r2SCAN run on trigonal Ga₂Pd₂ScAc (No. 164) finished: actinium electric field gradient (Vzz) = -18.8 ×10²¹ V/m², EFG asymmetry parameter η at the Ac site = 0.00, scandium electric field gradient (Vzz) = 2.31 ×10²¹ V/m², EFG asymmetry parameter η at the Sc site = 0.00, abs(CQ) for Sc = 12.3 MHz, frequency of the uppermost Sc NQR line = 2.63 MHz
r2SCAN+rVV10 run on tetragonal ordered Ba₀.₈Sr₀.₂Br₂ (No. 87) finished: barium electric field gradient (Vzz) = 0.51 ×10²¹ V/m², EFG asymmetry parameter η at the Ba site = 0.84, abs(CQ) for Ba = 2.89 MHz, frequency of the uppermost Ba NQR line = 1.61 MHz, strontium electric field gradient (Vzz) = 0.01 ×10²¹ V/m², EFG asymmetry parameter η at the Sr site = 0.00
r2SCAN run on orthorhombic ZnSc₂Y (No. 71) finished: yttrium electric field gradient (Vzz) = 4.87 ×10²¹ V/m², EFG asymmetry parameter η at the Y site = 0.69, scandium electric field gradient (Vzz) = 3.26 ×10²¹ V/m², EFG asymmetry parameter η at the Sc site = 0.14, abs(CQ) for Sc = 17.4 MHz, frequency of the uppermost Sc NQR line = 3.71 MHz
r2SCAN run on tetragonal InLa₂F₂ (No. 139) finished: lanthanum electric field gradient (Vzz) = -2.26 ×10²¹ V/m², EFG asymmetry parameter η at the La site = 0.00, abs(CQ) for La = 11.3 MHz, frequency of the uppermost La NQR line = 2.41 MHz, indium electric field gradient (Vzz) = -14.1 ×10²¹ V/m², EFG asymmetry parameter η at the In site = 0.00
r2SCAN+rVV10 run on EuPb2Bi (P4/mmm) finished: europium electric field gradient (Vzz) = 3.44 ×10²¹ V/m², EFG asymmetry parameter η at the Eu site = 0.00, abs(CQ) for Eu = 75.1 MHz, frequency of the uppermost Eu NQR line = 22.5 MHz, lead electric field gradient (Vzz) = 33.2 ×10²¹ V/m², EFG asymmetry parameter η at the Pb site = 0.62
r2SCAN run on monoclinic Ni₃P₂ (No. 12) finished: phosphorus electric field gradient (Vzz) = 6.32 ×10²¹ V/m², EFG asymmetry parameter η at the P site = 0.48
r2SCAN+rVV10 run on Y2BiGaS6 (P21/m) finished: bismuth electric field gradient (Vzz) = -16.8 ×10²¹ V/m², EFG asymmetry parameter η at the Bi site = 0.97, abs(CQ) for Bi = 172 MHz, frequency of the uppermost Bi NQR line = 26.3 MHz, gallium electric field gradient (Vzz) = 3.89 ×10²¹ V/m², EFG asymmetry parameter η at the Ga site = 0.77
r2SCAN+rVV10 run on triclinic WSe₄Cl (No. 2) finished: tungsten electric field gradient (Vzz) = -8.95 ×10²¹ V/m², EFG asymmetry parameter η at the W site = 0.96, chlorine electric field gradient (Vzz) = 15.3 ×10²¹ V/m², EFG asymmetry parameter η at the Cl site = 0.30, abs(CQ) for Cl = 30.2 MHz, frequency of the uppermost Cl NQR line = 15.3 MHz
r2SCAN+rVV10 run on monoclinic ruthenium tetrabromide (No. 10) finished: ruthenium electric field gradient (Vzz) = 6.34 ×10²¹ V/m², EFG asymmetry parameter η at the Ru site = 0.43, abs(CQ) for Ru = 70.5 MHz, frequency of the uppermost Ru NQR line = 20.5 MHz
r2SCAN run on tetragonal Fe₂BaC₂ (No. 139) finished: barium electric field gradient (Vzz) = -21.1 ×10²¹ V/m², EFG asymmetry parameter η at the Ba site = 0.00, abs(CQ) for Ba = 121 MHz, frequency of the uppermost Ba NQR line = 60.3 MHz, iron electric field gradient (Vzz) = 6.03 ×10²¹ V/m², EFG asymmetry parameter η at the Fe site = 0.00
r2SCAN run on trigonal Fr₃YAs₂O₈ (No. 164) finished: yttrium electric field gradient (Vzz) = 4.60 ×10²¹ V/m², EFG asymmetry parameter η at the Y site = 0.00, arsenic electric field gradient (Vzz) = -4.75 ×10²¹ V/m², EFG asymmetry parameter η at the As site = 0.00, abs(CQ) for As = 35.7 MHz, frequency of the uppermost As NQR line = 17.8 MHz
r2SCAN run on hexagonal Bi₂SrO₆ (No. 193) finished: strontium electric field gradient (Vzz) = -3.69 ×10²¹ V/m², EFG asymmetry parameter η at the Sr site = 0.00, abs(CQ) for Sr = 27.2 MHz, frequency of the uppermost Sr NQR line = 4.54 MHz, bismuth electric field gradient (Vzz) = 11.1 ×10²¹ V/m², EFG asymmetry parameter η at the Bi site = 0.00
r2SCAN run on Ca2Mg2CuP3 (P63/mmc) finished: calcium electric field gradient (Vzz) = -0.32 ×10²¹ V/m², EFG asymmetry parameter η at the Ca site = 0.00, abs(CQ) for Ca = 0.314 MHz, frequency of the uppermost Ca NQR line = 0.067 MHz, magnesium electric field gradient (Vzz) = 0.60 ×10²¹ V/m², EFG asymmetry parameter η at the Mg site = 0.00
r2SCAN run on Zn3BeO4 (I-42m) finished: beryllium electric field gradient (Vzz) = 0.009 ×10²¹ V/m², EFG asymmetry parameter η at the Be site = 0.00, abs(CQ) for Be = 0.011 MHz, frequency of the uppermost Be NQR line = 0.006 MHz, oxygen electric field gradient (Vzz) = -0.55 ×10²¹ V/m², EFG asymmetry parameter η at the O site = 0.90
r2SCAN run on hexagonal ordered Ba₀.₅Sr₀.₅Pt₄B (No. 191) finished: barium electric field gradient (Vzz) = 20.5 ×10²¹ V/m², EFG asymmetry parameter η at the Ba site = 0.00, abs(CQ) for Ba = 117 MHz, frequency of the uppermost Ba NQR line = 58.5 MHz, strontium electric field gradient (Vzz) = 9.81 ×10²¹ V/m², EFG asymmetry parameter η at the Sr site = 0.00
r2SCAN run on monoclinic Ag₆V₂O₁₃As₂ (No. 15) finished: vanadium electric field gradient (Vzz) = 8.78 ×10²¹ V/m², EFG asymmetry parameter η at the V site = 0.37, abs(CQ) for V = 11.0 MHz, frequency of the uppermost V NQR line = 2.33 MHz, arsenic electric field gradient (Vzz) = 2.25 ×10²¹ V/m², EFG asymmetry parameter η at the As site = 0.71
r2SCAN run on monoclinic VHfAgO₅ (No. 15) finished: vanadium electric field gradient (Vzz) = 0.72 ×10²¹ V/m², EFG asymmetry parameter η at the V site = 0.17, abs(CQ) for V = 0.901 MHz, frequency of the uppermost V NQR line = 0.192 MHz
r2SCAN+rVV10 run on monoclinic SnLaCsSe₃ (No. 11) finished: cesium electric field gradient (Vzz) = -6.18 ×10²¹ V/m², EFG asymmetry parameter η at the Cs site = 0.33, abs(CQ) for Cs = 0.513 MHz, frequency of the uppermost Cs NQR line = 0.109 MHz, lanthanum electric field gradient (Vzz) = 4.28 ×10²¹ V/m², EFG asymmetry parameter η at the La site = 0.39
r2SCAN+U run on rhombohedral VNi₃Cs₂F₁₂ (No. 166) finished: cesium electric field gradient (Vzz) = -0.60 ×10²¹ V/m², EFG asymmetry parameter η at the Cs site = 0.00, abs(CQ) for Cs = 0.050 MHz, frequency of the uppermost Cs NQR line = 0.011 MHz, nickel electric field gradient (Vzz) = 7.84 ×10²¹ V/m², EFG asymmetry parameter η at the Ni site = 0.06
r2SCAN+U run on monoclinic FeRb₃O₃ (No. 12) finished: iron electric field gradient (Vzz) = 8.32 ×10²¹ V/m², EFG asymmetry parameter η at the Fe site = 0.22
r2SCAN run on orthorhombic Cu₃PdY₄ (No. 25) finished: palladium electric field gradient (Vzz) = -8.30 ×10²¹ V/m², EFG asymmetry parameter η at the Pd site = 0.23, abs(CQ) for Pd = 132 MHz, frequency of the uppermost Pd NQR line = 39.3 MHz
r2SCAN run on Ba4SrCa2 (R-3m) finished: strontium electric field gradient (Vzz) = -2.83 ×10²¹ V/m², EFG asymmetry parameter η at the Sr site = 0.00, abs(CQ) for Sr = 20.9 MHz, frequency of the uppermost Sr NQR line = 3.48 MHz, calcium electric field gradient (Vzz) = 0.89 ×10²¹ V/m², EFG asymmetry parameter η at the Ca site = 0.00
r2SCAN run on orthorhombic IrRuLa₂Ge₄ (No. 38) finished: ruthenium electric field gradient (Vzz) = -1.05 ×10²¹ V/m², EFG asymmetry parameter η at the Ru site = 0.41, abs(CQ) for Ru = 11.7 MHz, frequency of the uppermost Ru NQR line = 3.40 MHz
r2SCAN run on orthorhombic Zn₂Pt₂Ti₃ (No. 65) finished: zinc electric field gradient (Vzz) = 6.30 ×10²¹ V/m², EFG asymmetry parameter η at the Zn site = 0.18, abs(CQ) for Zn = 18.6 MHz, frequency of the uppermost Zn NQR line = 5.54 MHz
r2SCAN+rVV10 run on monoclinic USc₂K₃Se₆ (No. 12) finished: scandium electric field gradient (Vzz) = 0.118 ×10²¹ V/m², EFG asymmetry parameter η at the Sc site = 0.41, abs(CQ) for Sc = 0.628 MHz, frequency of the uppermost Sc NQR line = 0.132 MHz
r2SCAN+U run on orthorhombic Cu₂NaO₂ (No. 62) finished: sodium electric field gradient (Vzz) = -1.12 ×10²¹ V/m², EFG asymmetry parameter η at the Na site = 0.74, abs(CQ) for Na = 2.81 MHz, frequency of the uppermost Na NQR line = 1.53 MHz
r2SCAN+rVV10 run on monoclinic CdBa₂Cl₆ (No. 14) finished: barium electric field gradient (Vzz) = 4.07 ×10²¹ V/m², EFG asymmetry parameter η at the Ba site = 0.77, abs(CQ) for Ba = 23.2 MHz, frequency of the uppermost Ba NQR line = 12.7 MHz, cadmium electric field gradient (Vzz) = 4.94 ×10²¹ V/m², EFG asymmetry parameter η at the Cd site = 0.82
r2SCAN run on tetragonal SnPd₄La₂P₃ (No. 115) finished: lanthanum electric field gradient (Vzz) = -4.82 ×10²¹ V/m², EFG asymmetry parameter η at the La site = 0.85, abs(CQ) for La = 24.0 MHz, frequency of the uppermost La NQR line = 4.75 MHz, tin electric field gradient (Vzz) = -23.6 ×10²¹ V/m², EFG asymmetry parameter η at the Sn site = 0.00
r2SCAN+rVV10 run on C8H11Cl2NPtSe (P-1) finished: nitrogen electric field gradient (Vzz) = 2.82 ×10²¹ V/m², EFG asymmetry parameter η at the N site = 0.94, abs(CQ) for N = 1.39 MHz, frequency of the uppermost N NQR line = 1.37 MHz, selenium electric field gradient (Vzz) = -32.9 ×10²¹ V/m², EFG asymmetry parameter η at the Se site = 0.62
r2SCAN run on trigonal Al₂V₃TiC₂ (No. 156) finished: titanium electric field gradient (Vzz) = 2.85 ×10²¹ V/m², EFG asymmetry parameter η at the Ti site = 0.00, abs(CQ) for Ti = 17.0 MHz, frequency of the uppermost Ti NQR line = 3.65 MHz
r2SCAN run on tetragonal AlRh₅Ti₄ (No. 123) finished: aluminum electric field gradient (Vzz) = -0.64 ×10²¹ V/m², EFG asymmetry parameter η at the Al site = 0.00, abs(CQ) for Al = 2.28 MHz, frequency of the uppermost Al NQR line = 0.684 MHz
r2SCAN run on monoclinic ScP₅ (No. 11) finished: scandium electric field gradient (Vzz) = 2.93 ×10²¹ V/m², EFG asymmetry parameter η at the Sc site = 0.02, abs(CQ) for Sc = 15.6 MHz, frequency of the uppermost Sc NQR line = 3.34 MHz